First-principles data

| Compound | Symmetry | Case | Functional | Remark | Surface energy [J/m2] |
|---|---|---|---|---|---|
| (010)-oriented PtPd5 surface | C2/m | 4.1 Å film | r2SCAN+SOC | doubtful: it includes the strain energy of another functional's geometry | 1.8 |
| (110)-oriented YbPdBi surface | F-43m | 11.7 Å film | DFT-HSE06 | doubtful: it includes the strain energy of another functional's geometry | 0.7 |
| (11-20)-oriented Nb2SC MAX phase surface | P63/mmc | 6.5 Å film | DFT-PBEsol | - | 2.2 |
| (110)-oriented copper(III) oxide surface | Fdd2 | 14.9 Å film | CHGNet 0.3.0 (machine-learned potential) | - | 0.7 |
| Pt3Zn2 | R-3m | (0001) surface, 10.6 Å film | DFT (LDA) | doubtful: it includes the strain energy of another functional's geometry | 1.7 |
| (11-20)-oriented LaNiCuGa surface | R3m | 8.4 Å film | PET-OMat-S (machine-learned potential) | - | 1.1 |
| HfZr2 | P6/mmm | (10-10) surface, 8.6 Å film | PET-OMAD-S (machine-learned potential) | - | 2.0 |
| (100)-oriented LaZnSi surface | I-4m2 | 8.5 Å film | DFT-PBEsol | - | 1.4 |
| (110)-oriented Ti4CrPd3 surface | P4/mmm | 8.3 Å film | DFT-r2SCAN | doubtful | 1.7 |
| (100)-oriented Ca2Pd2Ga surface | C2/c | 4.8 Å film | DFT-PBEsol | - | 1.0 |
| (110)-oriented antifluorite rubidium monoxide surface | - | 4.7 Å film | DFT-PBEsol | - | 0.2 |
| (11-20)-oriented BaMgBiH surface | P3m1 | 7.2 Å film | DFT-r2SCAN | - | 0.6 |
| (11-20)-oriented Nb4C2SiGe surface | P-6m2 | 4.8 Å film | DFT-PBEsol | - | 2.6 |
| (11-20)-oriented Y5N surface | R-3m | 3.5 Å film | HSEsol | doubtful: it includes the strain energy of another functional's geometry | 1.2 |
| (100)-oriented SrMnGe surface | P4/nmm | 7.9 Å film | DFT-HSE06 | doubtful: it includes the strain energy of another functional's geometry | 1.2 |
| (100)-oriented ScAu8Ag2 surface | C2/m | 21.4 Å film | r2SCAN+D3(BJ) | - | 1.5 |
| (10-10)-oriented Ta2NbC3 surface | P-3m1 | 8.2 Å film | DFT-r2SCAN | - | 3.3 |
| La2AlSi | P21/m | (100) surface, 5.8 Å film | OFR2 | doubtful: it includes the strain energy of another functional's geometry | 1.1 |
| (110)-oriented Co4PdNi surface | Amm2 | 5.4 Å film | DFT-PBEsol | - | 2.6 |
| W7Ag | Cmmm | (010) surface, 4.4 Å film | vdW-DF3-opt1 | doubtful: it includes the strain energy of another functional's geometry | 2.9 |
| (001)-oriented SbP5 surface | P21/m | 16.3 Å film | r2SCAN+SOC | doubtful: it includes the strain energy of another functional's geometry | 0.4 |
| (101)-oriented Y5RhPd4 surface | P4/mmm | 13.5 Å film | r2SCAN+rVV10 | - | 1.7 |
| (11-20)-oriented Y4C2Te surface | R-3m | 9.2 Å film | DFT-PBEsol | - | 1.2 |
| (10-10)-oriented AlGeO3 surface | P-31m | 16.8 Å film | LAK | doubtful: it includes the strain energy of another functional's geometry | 1.5 |
| (100)-oriented SrPdSi3 surface | I4mm | 10.7 Å film | PET-OMAD-S (machine-learned potential) | - | 0.9 |
| (10-11)-oriented V2WMo2 surface | R-3m | 3.6 Å film | r2SCAN+rVV10 | - | 3.5 |
| (010)-oriented BaYCuSe3 surface | P21/m | 8.2 Å film | DFT-HSE06 | - | 0.6 |
| (110)-oriented Sc3AuAl2 surface | P4/mmm | 12.0 Å film | AM05 | doubtful: it includes the strain energy of another functional's geometry | 1.5 |
| (11-20)-oriented BaSrBiAt surface | R3m | 7.5 Å film | rMS-RPBEl | doubtful: it includes the strain energy of another functional's geometry | 0.4 |
| (010)-oriented SrLaCuTe3 surface | P21/m | 8.7 Å film | DFT-PBEsol | - | 0.6 |
| (100)-oriented Pt3Pd7 surface | C2/m | 6.9 Å film | PET-OMat-S (machine-learned potential) | - | 1.7 |
| (101)-oriented Nb2Cu surface | I4/mcm | 9.5 Å film | DFT-HSE06 | doubtful: it includes the strain energy of another functional's geometry | 2.3 |